Calculated properties

| compound | symmetry | method | energy relative to the P42/nmc phase [meV atom⁻¹] |
|---|---|---|---|
| monoclinic ZrO$_{2}$ | P2$_{1}$/c | rMS-RPBEl | -34.75 |